According to DFT (r2SCAN), Ag3 Se4 V1 [P-43m, cubic] has a density of 4.90 g/cm³, an energy above competing phases of 6 meV/atom and a cohesive energy of 3.32 eV/atom.

At the hybrid DFT (HSE06) level, Ga1 Ir1 La2 O6 [P21/c, monoclinic] shows a calculated band gap of 3.1 eV.